Calculated properties

## GdBiO3 (gadolinium bismuth oxide) (space group Cm), neutral vacant Gd site, 30-site supercell, all Δμ = 0 relative to the elemental phases
SevenNet-0 (machine-learned potential) results
formation energy: 10.7 eV